DFT results

compound; symmetry; method; lowest q = 0 optical phonon frequency ν_opt (minus sign if imaginary) [cm-1]; κl,avg (300 K) [W/(m·K)]; phonon thermal conductivity κph in the plane normal to c at 300 K [W/(m·K)]; lattice thermal conductivity parallel to c (300 K) [W/(m·K)]; average κL at 300 K (isotopically pure) [W/(m·K)]
InScO3; R32; r²SCAN; 161.7; 10.59; 10.65; 10.45; 10.59